Calculated properties

- FeNiAs2 (P21/m): DFT (r2SCAN) largest atomic moment 2.18 μB, magnetisation 0.00 T, size of the spin polarisation at Fermi level 0.00 %, lead of parallel spins over the best other order -44 meV per magnetic atom
- B5Co4Ir2Mn (P-3m1): DFT (r2SCAN) largest atomic moment 3.68 μB, magnetisation 0.00 T, size of the spin polarisation at Fermi level 0.00 %, lead of parallel spins over the best other order -11 meV per magnetic atom
- As4CuFe3Mg (P-43m): DFT (r2SCAN) largest atomic moment 3.33 μB, magnetisation 0.00 T, lead of parallel spins over the best other order -346 meV per magnetic atom
- AsLa4O2 (Cmcm): r²SCAN+rVV10 (remark: the magnetic order is undecided) largest atomic moment 0.07 μB, magnetisation 0.05 T, size of the spin polarisation at Fermi level 11 %
- BaNiTe3 (C2/m): DFT (r2SCAN) (remark: the magnetic order is undecided) largest atomic moment 0.37 μB, magnetisation 0.02 T, size of the spin polarisation at Fermi level 21 %, lead of parallel spins over the best other order 0.0 meV per magnetic atom
- Mo2SiO6 (C2/m): DFT (r2SCAN) (remark: the magnetic order is undecided) largest atomic moment 0.81 μB, magnetisation 0.00 T, size of the spin polarisation at Fermi level 0.00 %
- Al2Mo4O9 (C2/m): r²SCAN+U largest atomic moment 1.73 μB, magnetisation 0.00 T
- CaHfO (Cm): DFT (r2SCAN) largest atomic moment 0.19 μB, magnetisation 0.01 T, size of the spin polarisation at Fermi level 4 %